Compound; System; Functional; Remark; Energy of the crystal that it was cut from relative to the bulk monoclinic (P21/c) phase [meV per cation]
antipolar Pbca ZrO2 (001) slab in vacuum (2 cation layers); indices based on a 10.1 × 5.3 × 5.1 Å unit cell, bare surfaces; one-shot HSE06 on r2SCAN+rVV10 orbitals and geometries; not checked against measurements; 54.5
free-standing (100) slab of tetragonal (P42/nmc) HfO2 with 8 cation layers; indices referred to a 3.6 × 3.6 × 5.2 Å cell, 3 O adsorbed as peroxide per 37 Å² surface cell on each side; one-shot HSE06 on r2SCAN+rVV10 orbitals and geometries; not checked against measurements; 155.5
free-standing (100) slab of tetragonal (P42/nmc) Hf0.5Zr0.5O2 with 6 cation layers; 3.6 x 3.6 x 5.2 Å reference cell for hkl, interleaved Hf and Zr planes, uncovered surfaces; r2SCAN+rVV10; not checked against measurements; 94.5